Within transition-state theory on r2SCAN+rVV10, a single Pd adatom at a B step (with a triangular microfacet) of Cu(111) (remark: this method missed its lab check on barriers) is found to have a rate per path of hopping along the step's foot (25 °C) of 330000 s⁻¹, a rate per path of hopping along the step's foot (100 °C) of 7.6e+06 s⁻¹, a rate per path of hopping along the step's foot (250 °C) of 2.7e+08 s⁻¹ and a rate per path of hopping along the step's foot (400 °C) of 2e+09 s⁻¹.

a single Ag atom adsorbed at the B step edge (triangular microfacet) of Zr(0001) was studied in transition-state theory on RPBE with PBEsol's prefactor (remark: the same calculation in r2SCAN+rVV10 missed its lab check on barriers; the program warned about an electronic state; the slab's magnetism may be an artefact), where its rate per path of hopping along the step's foot (25 °C) equals 2.1e+07 s⁻¹, its rate per path of hopping along the step's foot (100 °C) equals 1.9e+08 s⁻¹, its rate per path of hopping along the step's foot (250 °C) equals 2.3e+09 s⁻¹ and its rate per path of hopping along the step's foot (400 °C) equals 9.3e+09 s⁻¹.